{"formula": "sapphire (Al₂O₃)", "case": "Na_Al defect, charge -2, C3 symmetry, atom: the defect's Na, with 6 O as neighbours", "xc": "HSE06 at r2SCAN's lattice", "Einstein wavenumber ν̃_E in the stiffest direction with the remaining atoms held fixed [cm-1]": 419}
{"formula": "β-Si₃N₄(0001) with NH₂ at 6.0 × 10¹⁴ cm⁻² and NH at 6.0 × 10¹⁴ cm⁻²", "case": "reaction N-AlMe(NH2)* + NH3 → N-Al(NH2)2* + CH4 (co-reactant's ligand exchange; following N-H* + AlMe3 → N-AlMe2* + CH4 and then N-AlMe2* + NH3 → N-AlMe(NH2)* + CH4; the grafted Al is bonded to one N and two NH2 of the surface), 1.50 nm² supercell", "xc": "rev-vdW-DF2//r2SCAN+rVV10", "remark": "r2SCAN+rVV10 missed its lab check on barriers", "activation energy E_a measured from the adsorbed state [eV]": 1.52, "transition-state energy relative to the separated reactants [eV]": 1.11, "reverse barrier, transition-state energy minus that of an intermediate [eV]": 2.20}
{"formula": "beta-Ga2O3", "sg": "C2/m", "case": "Mg on Ga's site next to a vacancy of Ga, on the Ga site with 4 O neighbours at a mean 1.84 Å and the Ga site with 4 O neighbours at a mean 1.84 Å, net spin 1 μB at charge +1 and 2 μB at charge 0, in a metastable form at charge 0", "xc": "DFT (r2SCAN)", "remark": "the same atoms are lower as another defect; one charge is never the lowest (negative U); the pair isn't bound at some charges; such values missed their lab check", "energy of the effective phonon mode at charge +1, 1D configuration coordinate for the +1/0 transition [meV]": 80, "energy of the effective phonon mode at charge 0, 1D configuration coordinate for the +1/0 transition [meV]": 31}
{"formula": "surface reaction SiCl₂CH₂CHCH₂_ads → SiClCH₂CHCH₂_ads + Cl_ads on NiSi(010) terminated by both Ni and Si atoms (axis convention b < a < c)", "xc": "RPBE//rev-vdW-DF2", "remark": "not checked against measurements", "surface reaction energy ΔE, each adsorbate in its own cell [eV]": -0.23}